DFT results

Crystal, System, Method, Remark, Result
isolated neutral Sr–Mo atom pair, "unrestricted formalism, lowest electronic state obtained", scalar-relativistic Hartree-Fock, unlike r2SCAN's, N↑ − N↓ at 2 Å separation 4; N↑ − N↓ at 2.2 Å separation 6; N↑ − N↓ at 2.4 Å separation 6; N↑ − N↓ at 2.6 Å separation 6
isolated neutral Ar–W atom pair, "unrestricted formalism, lowest electronic state obtained", scalar-relativistic Hartree-Fock, unlike r2SCAN's, N↑ − N↓ at 1.1 Å separation 4; N↑ − N↓ at 1.2 Å separation 4; N↑ − N↓ at 1.8 Å separation 6; N↑ − N↓ at 2 Å separation 6
isolated neutral Cd–Xe atom pair, "unrestricted formalism, lowest electronic state obtained", scalar-relativistic r²SCAN, -, N↑ − N↓ at 1.5 Å separation 0.00; N↑ − N↓ at 1.6 Å separation 0.00; N↑ − N↓ at 1.8 Å separation 0.00; N↑ − N↓ at 2 Å separation 0.00; N↑ − N↓ at 2.2 Å separation 0.00; N↑ − N↓ at 2.4 Å separation 0.00
isolated neutral As–Ir atom pair, "unrestricted formalism, lowest electronic state obtained", scalar-relativistic r²SCAN, -, N↑ − N↓ at 0.35 Å separation 2; N↑ − N↓ at 0.4 Å separation 2; N↑ − N↓ at 0.45 Å separation 2; N↑ − N↓ at 0.5 Å separation 2; N↑ − N↓ at 0.6 Å separation 2; N↑ − N↓ at 0.7 Å separation 2
isolated neutral Pd–La atom pair, "unrestricted formalism, lowest electronic state obtained", scalar-relativistic MP2, unlike r2SCAN's, N↑ − N↓ at 0.7 Å separation 1
isolated neutral Zr–Cd atom pair, "unrestricted formalism, lowest electronic state obtained", scalar-relativistic r²SCAN, -, N↑ − N↓ at 1.3 Å separation 4; N↑ − N↓ at 1.4 Å separation 4; N↑ − N↓ at 1.5 Å separation 4; N↑ − N↓ at 1.6 Å separation 4; N↑ − N↓ at 1.8 Å separation 4; N↑ − N↓ at 2 Å separation 4
isolated neutral Br–Nb atom pair, "unrestricted formalism, lowest electronic state obtained", scalar-relativistic r²SCAN, -, N↑ − N↓ at 2 Å separation 4; N↑ − N↓ at 2.2 Å separation 4
isolated neutral Li–V atom pair, "unrestricted formalism, lowest electronic state obtained", scalar-relativistic MP2, "less sure, as one determinant describes the pair poorly; unlike r2SCAN's", N↑ − N↓ at 1.6 Å separation 4
an isolated pair of neutral Ne and V atoms, "lowest electronic state found, spin-unrestricted", scalar-relativistic r²SCAN, -, N↑ − N↓ at 0.125 Å separation 3; N↑ − N↓ at 0.15 Å separation 3; N↑ − N↓ at 0.2 Å separation 1; N↑ − N↓ at 0.25 Å separation 1; N↑ − N↓ at 0.3 Å separation 1; N↑ − N↓ at 0.35 Å separation 1
isolated neutral Na–P atom pair, "unrestricted formalism, lowest electronic state obtained", scalar-relativistic r²SCAN, -, N↑ − N↓ at 0.5 Å separation 2; N↑ − N↓ at 0.6 Å separation 0.00; N↑ − N↓ at 0.7 Å separation 0.00; N↑ − N↓ at 0.8 Å separation 0.00; N↑ − N↓ at 0.9 Å separation 0.00; N↑ − N↓ at 1 Å separation 0.00
isolated neutral B–Ga atom pair, "unrestricted formalism, lowest electronic state obtained", scalar-relativistic Hartree-Fock, unlike r2SCAN's, N↑ − N↓ at 0.5 Å separation 2
isolated neutral P–Nb atom pair, "unrestricted formalism, lowest electronic state obtained", scalar-relativistic ωB97M-V, unlike r2SCAN's, N↑ − N↓ at 0.25 Å separation 0.00; N↑ − N↓ at 0.3 Å separation 0.00; N↑ − N↓ at 0.35 Å separation 0.00; N↑ − N↓ at 0.4 Å separation 0.00; N↑ − N↓ at 1 Å separation 0.00; N↑ − N↓ at 1.2 Å separation 2
isolated neutral N–O atom pair, "unrestricted formalism, lowest electronic state obtained", scalar-relativistic ωB97M-V, unlike r2SCAN's, N↑ − N↓ at 0.15 Å separation 1; N↑ − N↓ at 0.3 Å separation 1
isolated neutral Fe–Tc atom pair, "unrestricted formalism, lowest electronic state obtained", scalar-relativistic CCSD(T), unlike r2SCAN's, N↑ − N↓ at 1.6 Å separation 1
an isolated pair of neutral Sc and Hf atoms, "lowest electronic state found, spin-unrestricted", scalar-relativistic Hartree-Fock, unlike r2SCAN's, N↑ − N↓ at 0.8 Å separation 1; N↑ − N↓ at 1 Å separation 3; N↑ − N↓ at 1.2 Å separation 5; N↑ − N↓ at 1.3 Å separation 5; N↑ − N↓ at 1.4 Å separation 5; N↑ − N↓ at 1.5 Å separation 5
isolated neutral Cr–Re atom pair, "unrestricted formalism, lowest electronic state obtained", scalar-relativistic Hartree-Fock, unlike r2SCAN's, N↑ − N↓ at 0.4 Å separation 3
isolated neutral Ne–Lu atom pair, "unrestricted formalism, lowest electronic state obtained", scalar-relativistic r²SCAN, -, N↑ − N↓ at 1.4 Å separation 1; N↑ − N↓ at 1.5 Å separation 1; N↑ − N↓ at 1.6 Å separation 1; N↑ − N↓ at 1.8 Å separation 1; N↑ − N↓ at 2 Å separation 1; N↑ − N↓ at 2.2 Å separation 1
isolated neutral O–Ca atom pair, "unrestricted formalism, lowest electronic state obtained", scalar-relativistic r²SCAN, -, N↑ − N↓ at 1.1 Å separation 0.00; N↑ − N↓ at 1.2 Å separation 0.00; N↑ − N↓ at 1.3 Å separation 0.00; N↑ − N↓ at 1.4 Å separation 0.00; N↑ − N↓ at 1.5 Å separation 0.00
isolated neutral Ti–Br atom pair, "unrestricted formalism, lowest electronic state obtained", scalar-relativistic r²SCAN, "spin-contaminated, so the true ground state's may differ", N↑ − N↓ at 1.3 Å separation 1; N↑ − N↓ at 1.4 Å separation 1; N↑ − N↓ at 1.5 Å separation 1; N↑ − N↓ at 1.6 Å separation 1; N↑ − N↓ at 1.8 Å separation 1
isolated neutral Rb–La atom pair, "unrestricted formalism, lowest electronic state obtained", scalar-relativistic PBE0, unlike r2SCAN's, N↑ − N↓ at 0.6 Å separation 2; N↑ − N↓ at 1.2 Å separation 0.00; N↑ − N↓ at 1.5 Å separation 2; N↑ − N↓ at 1.6 Å separation 2
isolated neutral V–Cr atom pair, "unrestricted formalism, lowest electronic state obtained", scalar-relativistic Hartree-Fock, unlike r2SCAN's, N↑ − N↓ at 0.35 Å separation 1
an isolated pair of neutral Hg and Bi atoms, "lowest electronic state found, spin-unrestricted", scalar-relativistic CCSD(T), unlike r2SCAN's, N↑ − N↓ at 2.4 Å separation 1
isolated neutral Sn–Au atom pair, "unrestricted formalism, lowest electronic state obtained", scalar-relativistic r²SCAN, -, N↑ − N↓ at 1.6 Å separation 1; N↑ − N↓ at 1.8 Å separation 1; N↑ − N↓ at 2 Å separation 1; N↑ − N↓ at 2.2 Å separation 1; N↑ − N↓ at 2.4 Å separation 1
an isolated pair of neutral Kr and Lu atoms, "lowest electronic state found, spin-unrestricted", scalar-relativistic r²SCAN, -, N↑ − N↓ at 2.4 Å separation 1; N↑ − N↓ at 2.6 Å separation 1; N↑ − N↓ at 2.8 Å separation 1; N↑ − N↓ at 3 Å separation 1; N↑ − N↓ at 3.25 Å separation 1; N↑ − N↓ at 3.5 Å separation 1